Formula & Symmetry & Case & Theory & Remark & Result \\
\hline
amorphous In-Ga-Zn oxide (In:Ga:Zn = 5:1:6) & - & O atom (bonded to 1 In and 3 Zn at 1.88 to 2.18 Å), defect-free, quenched sample 5 & HSE06 on r²SCAN geometries & such values missed their lab check; a learned potential made the glass & ¹⁷O quadrupolar coupling constant C_Q 1.53 MHz \\
ScF$_3$(100) at its fivefold site & - & reaction Sc* + F* + H2O(g) → Sc(OH)* + HF(g) at a top Sc atom (originally bonded to 5 F), 1.62 nm² cell & ωB97M-V//r²SCAN+rVV10 & not checked against measurements; includes a rearrangement of the surface & ΔE$_{rxn}$ for the ligand-uptake step 0.36 eV \\
In-Ga-Zn oxide (amorphous, 1:4:1 metal atomic ratio) & - & Zn atom (bonded to 4 O; 3.91 Å from the defect) at an O vacancy holding one H (charge -1; as H on metal; the missing O was bonded to 2 Ga and 1 Zn; nearest metals Ga at 1.5 Å, Ga at 1.5 Å, Zn at 2.1 Å, Zn at 3.5 Å and Zn at 3.6 Å) & HSE06 on r²SCAN geometries & such values missed their lab check; a learned potential made the glass; metals trap two of the electrons, and in HSE06 such forms are almost never as stable as charge +1; the sign means little, as η is near 1 & C_Q (e²qQ/h) of ⁶⁷Zn -14.0 MHz \\
cleavage of the Si–O bond in the Al silicate model cluster SiF$_3$-OAl(OH)$_2$(H$_2$O) by aqueous HF & - & 3 further explicit waters, etchant at 1 mol/L, associative path & ωB97M-V/C-PCM//B3LYP-D4 & this method missed its lab check; includes the metal's uptake of water; the metal may hold too few waters; forms with a further bridge, which can be much lower, were left out & relative free energy ΔG of the adduct INT3 at 25 °C with the separated reactants as reference -28.0 kJ mol⁻¹; free energy of the adduct INT4 relative to the isolated reactants at 25 °C -29.8 kJ mol⁻¹; Gibbs energy change from the separated reactants to the fifth transition state (Si–O bond rupture) at 25 °C 6.9 kJ mol⁻¹; ΔG(separated reactants → product complex) at 25 °C -10.2 kJ mol⁻¹ \\
reaction Zr(MeCp)2(CH3)* → Zr(MeCp)2* + CH3* on Si-terminated ZrSi2(021) (axes c < a < b) & - & - & harmonic transition-state theory on r²SCAN+rVV10//rev-vdW-DF2 & the same calculation in rev-vdW-DF2 missed its lab check on barriers; the barrier may be too low, as DFT didn't follow the whole path & 200 °C forward rate constant, log10(k/s⁻¹) 7.2; 300 °C forward rate constant, log10(k/s⁻¹) 8.3; 400 °C forward rate constant, log10(k/s⁻¹) 9.0; log10 k$_b$ (s⁻¹ per site, unit coverages) at 300 °C -3.2 \\
P21/c monoclinic phase of ZrO$_2$ with Sr dopants on 6.25% of cation sites and Ta co-dopants on 12.5% & - & stress-free, one quasi-random Zr26Ta4Sr2O64 cell & HSE06 on r²SCAN+rVV10 geometries & not checked against measurements & energy relative to the polar orthorhombic Pca2_1 phase -66.1 meV per formula unit \\
reaction Si3H8* → SiH3SiH2* + SiH3* on Ni/Si-terminated NiSi(111) precovered with 1.9 Me-amd per nm² & - & 1.54 nm² cell, Me-amd: N,N'-dimethylacetamidinate & optB88-vdW//rev-vdW-DF2 & the same calculation in rev-vdW-DF2 missed its lab check on clean surfaces' barriers; the layer rearranges into a higher form than its reference, and a lower one may exist; an adsorbed state may be short-lived; it may split as it lands; the search may have missed a lower arrangement of the layer; the barrier may be far too high, as the top wasn't joined to the reactant; no saddle, as the path falls straight to the products & forward barrier on the proposed reaction coordinate, measured from the adsorbed reactant 0.58 eV \\
cubic nickel disilicide & Fm$\bar{3}$m & osmium hopping between interstitial positions & optB86b-vdW on r²SCAN geometries & not checked against measurements & E$_m$ (3D) 3.96 eV; solution energy at the highest saddle point, relative to bulk Os 4.70 eV \\
interstitial H in amorphous In-Ga-Zn oxide (In:Ga:Zn = 2:1:3) & - & mean over samples, Fermi level at the conduction band minimum, against ½H2 & HSE06 (relaxed in HSE06) & a learned potential made the glass; the activation energy is too high, to judge by measurements & ΔE$_f$(min) + ΔE$_m$(long-range) for charge state +1 0.11 eV \\
clean Si$_{0.5}$Ge$_{0.5}$(100)-p(2×2) with buckled dimers & - & F atom (bonded to Si of the surface; one of 2 alike) of reacted SF6 (split into F3S (on Ge), F (on Ge) and 2 × F (on Si)), coverage 0.82 per nm² & r²SCAN ΔSCF on r²SCAN+rVV10 geometries & its lab check passed, but had no case like this; one random arrangement of the alloy; other products may be lower & F 1s core ionization energy (relative to the vacuum level of the surface with no adsorbate, calibrated using one experimental peak) 690.32 eV \\
(0001)-oriented wurtzite-type AlN between Ru(0001) electrodes at zero bias & - & 8 cation planes thick, hcp Ru strained to fit the film, abrupt single-domain model, with 1/3 H added for each outermost cation at its top interface, polarized toward the top interface & PBEsol on r²SCAN+rVV10 geometries & the same calculation in HSE06 missed its lab check & Schottky barrier for electrons Φ$_{Bn}$ (P away from the contact) 2.48 eV; Φ$_n$ (P pointing toward the interface) 2.62 eV; Φ$_p$ (P pointing away from the interface) 1.74 eV; φ$_{Bp}$ at the interface where P points from the film into the electrode 1.60 eV \\
third transition state in the aqueous cleavage of the Si-N bond of Si(NHSiH3)(NH2)2-NHSiH3 (a cluster model of silicon nitride) by H3PO4 with H3O⁺ & - & 3 further explicit waters, etchant at 1 mol/L, its parts already together, associative path; at this point: H transfer & B3LYP-D4/C-PCM & - & Si–N distance to the leaving group 2.003 Å; modulus of the imaginary frequency ω$_i$ 787 cm^-1 \\
amorphous In$_2$O$_3$ & - & In atom (bonded to 6 O; 2.73 Å from the defect) (the lower in shift of 2 such) at interstitial H (charge -1; as a hydroxyl; nearest metals In at 2.6 Å, In at 2.7 Å, In at 2.7 Å, In at 2.7 Å and In at 2.9 Å) & DFT-r2SCAN & not checked against measurements; a learned potential made the glass; it may ionize in a larger cell; metals trap two of the electrons, and in HSE06 such forms are almost never as stable as charge +1; without the cell's charged background, about 0.2 eV higher per unit of positive charge; with the core hole its sign may differ & initial-state chemical shift of the In 1s binding energy from its mean in the defect-free film 0.10 eV; initial-state In 1s core-level shift (CLS) from the same atom's binding energy in the pristine structure 0.15 eV \\
non-defective Si–O bond near the interface of amorphous SiO$_2$ on the β-Ga$_2$O$_3$($\bar{2}$01) surface & - & 1.7 Å into the amorphous SiO2 from interface 1, total charge 0, reaction: Si-O + H2 → Si-H + H-O & r²SCAN+rVV10 & one path at one site in one model; the bonds that change differ from those named; an end point may not be fully relaxed; more than one step, with one saddle converged; not checked against measurements & reverse barrier 1.58 eV \\
cyclic fragment cyclo[CH(SiI$_3$)CHCHCHCH] adsorbed at the Si/Ti-terminated (131) facet of C54-TiSi$_2$, with a < b < c & - & - & detailed balance with unit sticking on rev-vdW-DF2 & this method missed its lab check on binding energies; some starts fell apart, so it may be short-lived & log10 of the desorption rate constant in s⁻¹ at 200 °C -5.8; log10 of the desorption rate constant in s⁻¹ at 300 °C -1.5; log10 of the desorption rate constant in s⁻¹ at 400 °C 1.5 \\
reaction Ru(C6H6)(chd)* → Ru(cyclo[CCHCHCHCHCH])(chd)* + H* on Al-terminated RuAl(100) precovered with 22.3 Ru per nm² & - & 1.61 nm² cell, chd: 1,3-cyclohexadiene & harmonic transition-state theory on r²SCAN+rVV10//rev-vdW-DF2 & the same calculation in rev-vdW-DF2 missed its lab check on clean surfaces' barriers; the surface itself rearranges; may include the slab's own magnetism; an adsorbate's ring lies on the surface, and has nearly left its metal; it may split as it lands; the barrier may be far too high, as the path may not begin at the reactant's lowest pose; the program warned about an electronic state; the search may have missed a lower arrangement of the layer; a lower path, on which other bonds change too, may exist; the barrier may be too low, as DFT didn't follow the whole path; may be too fast, as any rise to the separated fragments isn't counted & 200 °C forward rate constant, log10(k/s⁻¹) -2.1; 300 °C forward rate constant, log10(k/s⁻¹) 0.5; 400 °C forward rate constant, log10(k/s⁻¹) 2.4 \\